Computed values

Formula, Case, Theory, Remark, "Log10 of the reaction probability per collision from the gas (300 °C, if the layer doesn't block it)"
reaction Si2H6* → 2 SiH3* on Ru(10-15) precovered with 2.4 Me-amd per nm², "1.69 nm² cell, Me-amd: N,N'-dimethylacetamidinate", harmonic transition-state theory on rev-vdW-DF2, "this method missed its lab check on clean surfaces' barriers; the barrier may be far too high, as the path may not begin at the reactant's lowest pose; any barrier to entering the layer is left out; only an estimate, as no saddle converged", 0.0
HCOOH* → CHOH* + O* on Rh(211) at a MeCp precoverage of 1.7 nm⁻², 1.78 nm² cell, harmonic transition-state theory on rev-vdW-DF2, this method missed its lab check on clean surfaces' barriers; the layer has a lower arrangement that the search missed; any barrier to entering the layer is left out, -3.0
MoF6* → MoF5* + F* on Mo(110) precovered with 3.6 CH3/nm², 1.12 nm² cell, harmonic transition-state theory on r²SCAN+rVV10//rev-vdW-DF2, "the same calculation in rev-vdW-DF2 missed its lab check on clean surfaces' barriers; any barrier to entering the layer is left out; the saddle is mainly another motion than the bond's breaking; may be too fast, as any rise to the separated fragments isn't counted; further bonds break past the saddle", 0.0